Crystal	Case	Functional	Remark	Adsorption energy (negative values indicate binding) [eV]
IrCl(CO)3 adsorbed on Ir(111) precovered with 5.8 CO per nm²	1.03 nm² cell	optB88-vdW//rev-vdW-DF2	the same calculation in rev-vdW-DF2 missed its lab check on clean surfaces; the layer rearranges into a higher form than its reference, and a lower one may exist	-2.39